Computed values

NiB (Cmcm) was studied in PBEsol, where its Debye temperature derived from elastic moduli equals 674.8 K.